Simulation summary

Task: estimate the r2SCAN result for orthorhombic WMnB in Pnma.
Answer: average W Bader charge 0.76 e, average Mn Bader charge 0.35 e and average B Bader charge -1.11 e

Q: What does r2SCAN give for monoclinic LiSr$_3$BiO$_6$ in C2/c?
A: The average Li Bader charge is 0.91 e, the average Sr Bader charge is 1.60 e, the average Bi Bader charge is 2.51 e and the average O Bader charge is -1.37 e.

Q: What does r²SCAN+rVV10 give for triclinic C$_9$H$_{11}$N$_3$S$_2$ in P$\bar{1}$?
A: The average C Bader charge is 0.17 e, the average H Bader charge is 0.10 e, the average N Bader charge is -0.98 e and the average S Bader charge is 0.13 e.

Task: estimate the r2SCAN result for rhombohedral FeAgZn$_2$ in R$\bar{3}$m.
Answer: average Fe Bader charge 0.08 e, average Ag Bader charge -0.18 e and average Zn Bader charge 0.05 e